Computed values

| Crystal | Case | Theory | Remark | ΔE_max of the proposed path vs. adsorbed reactant [eV] |
|---|---|---|---|---|
| Rh(acac)3* → Rh(acac)2* + acac* on H-precovered Rh(111) (7.6 H/nm²) | 1.57 nm² cell, acac: acetylacetonate | optB88-vdW//rev-vdW-DF2 | the same calculation in rev-vdW-DF2 missed its lab check on clean surfaces' barriers; no saddle, and the path may rise further | 1.21 |